DFT results

We ran PBEsol on a neutral Co-on-Au antisite in AuCoO2 in P63/mmc (32-atom cell) (remark: doubtful: the moment doesn't fit the electron count, so bands are partly filled on this k-mesh) and found that its calculated electronic gap between occupied and empty levels is 0.000 eV.
We ran PBEsol on neutral interstitial Ca (Ca$_{\mathrm{i}}$) in CaP$_4$Sr$_2$ in #9 (28-atom simulation cell, with respect to the elemental phases) and found that its defect formation energy is 1.70 eV.
When Cu$_3$La$_2$Si in #194 is calculated with PBEsol, the mean atomic volume is 17.7 Å³ per atom.
We ran MS0 on B$_4$LaW in #65 and found that its density of states within about 0.4 eV of the Fermi energy is 0.133 states/eV per atom.
We ran Stillinger-Weber (force field) on Cd$_4$SSe$_4$Zn in #82 and found that its second-order elastic constant C$_{44}$ is 37.16 GPa, its highest phonon frequency at q = 0 for the cell used in the calculation is 350.9 cm-1, its mixing enthalpy with respect to I-4 ZnCd$_4$Se$_5$ and I-4 ZnCd$_4$S$_5$ is 3.666 meV per atom, its ν$_H$ is 0.260, its longitudinal wave velocity of the polycrystalline aggregate is 4.293 km s⁻¹ and its polycrystalline shear wave velocity is 2.445 km s⁻¹.
When Au$_2$Bi$_2$O$_2$SSe in #74 is calculated with SevenNet-l3i5 (machine-learned potential), the mean atomic volume is 19.2 Å³ per atom.
We ran PET-MAD-S 1.6 (machine-learned potential) on RuSc$_2$Zn$_2$ in #139 (remark: doubtful: it relaxed to a cell whose proportions differ from the given one's by over 8%) and found that its wavenumber of the lowest-lying optical phonon at the Brillouin zone centre (negative if imaginary) is 106.3 cm-1.
We ran HSE06 on Fe substituting for Co (3-fold site) in Co5B2Si in Fmmm (1 in 20) (remark: doubtful: the cells may be in different spin or electronic states, so their differences needn't come from the stated change) and found that its substitutional energy is -0.20 eV.
When La$_3$PSb$_5$Y$_3$ in #1 is calculated with TM (remark: doubtful: it includes the strain energy of another functional's geometry), the ΔE$_f$ is -1.29 eV per atom.
When GdIr2Si2 in I4/mmm is calculated with PBEsol (remark: not the ground state), the density of states within about 0.2 eV of the Fermi energy is 0.362 states/eV per atom, the electron spin polarization in an energy window around E$_F$ is -1.40 % and the maximum local spin moment is 6.984 μB.
We ran v2-sregTM on the (110) surface of Mn2CoZn in P4mm (4.0 Å film) and found that its magnetic moment is 2.10 μ_B/atom.
When a neutral In vacancy (site 3 of 4) in In4GaAl2As7 in R3m (42-atom cell) is calculated with r2SCAN (remark: doubtful: the moment doesn't fit the electron count, so bands are partly filled on this k-mesh), the total spin moment per cell is 0.555 μB and the maximum local spin moment is 0.117 μB.
We ran PET-OMAD-S (machine-learned potential) on neutral interstitial Zr (Zr$_{\mathrm{i}}$) in InZr$_7$ in #225 (In-rich limit, 32-atom supercell) and found that its defect formation energy is 3.28 eV.
We ran rev-vdW-DF2 on In$_4$S$_3$Sc$_2$Te$_5$ in #6 and found that its mean atomic volume is 30.1 Å³ per atom.
When S$_8$Se$_2$Ta$_2$W$_3$ in #8 is calculated with rVV10, the mean atomic volume is 19.7 Å³ per atom.
We ran PBEsol on Co$_2$Ru$_5$ in #166 and found that its ΔE$_f$ is 0.16 eV per atom.
We ran r2SCAN on a Sn-for-As substitution (SnAs) in AsGaPt$_5$ in #123 (substitution level 1/4) and found that its substitutional energy is 0.05 eV.
When CoGa$_4$IrSc$_2$ in #38 is calculated with BLYP (remark: doubtful: it includes the strain energy of another functional's geometry), the ΔE$_f$ is -0.52 eV per atom.
We ran HSE06 on a (11-20)-oriented film of AsHgP (thickness ≈ 9 Å, indices referred to the ordered cell, Bi substituted for the outermost P) and found that its calculated electronic band gap is 0.17 eV.
When the (001) facet of Ca$_2$GeS$_4$ in #70 (t$_{film}$ = 11.3 Å) is calculated with r2SCAN, the ionisation energy is 6.35 eV.
We ran HSE06 on a Cu-for-Ni substitution (CuNi) (site 1 of 4) in MgNi$_8$Sc$_3$ in #8 (substitution level 1/24) and found that its substitutional energy is 0.22 eV.
When the (110) facet of Al$_5$Ni$_4$Ru in #123 (t$_{film}$ = 6.2 Å) is calculated with GAM, the work function is 4.63 eV.
When a neutral missing S atom (VS) (site 4 of 4) in S$_4$SnTi in #164 (36-atom simulation cell, with respect to the elemental phases) is calculated with r2SCAN+D3(BJ), the defect formation energy is 1.98 eV.
When a sheet of SnTeS4 in P2/m (2 layers) is calculated with HSE06+D3, the ionisation energy is 6.28 eV.